First-principles data

Q: What does LDA give for Al₂In₂GaP₃As₂ (space group #6) (remark: doubtful: it includes the strain energy of another functional's geometry)?
A: The In₄GaP₃As₂–Al₄GaP₃As₂ mixing energy (R3m endmembers as reference) is 3.323 meV atom⁻¹.